DFT results

B2 RuAl [Pm-3m], Si replacing Ru | GGA-PBEsol (remark: not checked against measurements) | relaxation volume 1.4 Å^3 | dE_f/dε for biaxial strain in the (001) plane, tension positive -20 meV/% | dE_f/dε (uniaxial stress ∥ [100], tensile ε > 0) -7 meV/%